compound  symmetry  functional  result
CaIr₃Ge₂  P6/mmm, #191  r²SCAN  D_calc 12.24 g/cm^3; cohesive energy 5.76 eV per atom; DOS(EF) 0.40 per eV per atom
Pb₂YAgSe₄  C2/m, #12  r²SCAN  magnetic moment 0.00 Bohr magnetons per atom